crystal, space group, system, functional, electronic DOS in a window of about ±0.2 eV centered on the Fermi energy [states/eV per atom]
Ni5As2(110), Ibam, 10.3 Å thin film, r²SCAN, 0.672
Ca2RhN2(001), I4/mmm, 6.1 Å thin film, PBEsol, 0.862